Simulation summary

* Co5Rh4 [I4/mmm], (1 0 0) surface, film 7.7 angstroms in thickness: DFT (PBEsol) average distance from each atom to its closest neighbor 2.419 angstrom, geometric slab thickness excluding atomic radii 6.442 angstrom, minimum interatomic distance 2.338 angstrom
* rock-salt PoSr, (0 0 1) surface, film 13.5 angstroms in thickness: HSE06 hybrid DFT average distance from each atom to its closest neighbor 3.383 angstrom, geometric slab thickness excluding atomic radii 10.45 angstrom, minimum interatomic distance 3.339 angstrom
* Pd3Pt2Zn2, (100)-oriented slab, film thickness ~13 Å, plane indexed on the ordered lattice, Cu replacing the outermost Pd atoms: DFT (PBEsol) average distance from each atom to its closest neighbor 2.589 angstrom, thickness d from the bottommost to the topmost atom 11.77 angstrom, nearest-neighbor distance between a substituted site and the rest of the film 2.523 angstrom
* BiIn [P-6m2], (11-20) surface, film 15.4 angstroms in thickness: r2SCAN meta-GGA average distance from each atom to its closest neighbor 3.085 angstrom, geometric slab thickness excluding atomic radii 14.99 angstrom, minimum interatomic distance 3.050 angstrom